Calculated properties

Within r²SCAN+rVV10, Ba1 Be2 O8 V2 in P-1 is found to have a net spin moment of 0.00 Bohr magnetons per atom.
Cr2 Se3 Te1 Zn1 in Imm2 was studied in DFT (r2SCAN), where its net spin moment equals 0.00 Bohr magnetons per atom.
Within r²SCAN+U+rVV10, Co2 Mn1 O4 Zn1 in Pm is found to have a net spin moment of 0.12 Bohr magnetons per atom.
Within DFT (r2SCAN), Cu3 La1 Mn4 O11 in Cm is found to have a net spin moment of 0.63 Bohr magnetons per atom.
O6 Ta2 V1 in P4$_2$/mnm was studied in r²SCAN+U, where its net spin moment equals 0.00 Bohr magnetons per atom.
Cr1 F7 Na1 Zr1 in Cmcm was studied in r²SCAN+U (remark: the magnetic order is undecided), where its net spin moment equals 0.00 Bohr magnetons per atom.
Within r²SCAN+rVV10, Cu2 Ge2 O4 Y3 in I4/mmm is found to have a net spin moment of 0.00 Bohr magnetons per atom.
F8 Sn1 V1 in C2/m was studied in r²SCAN+rVV10, where its net spin moment equals 0.00 Bohr magnetons per atom.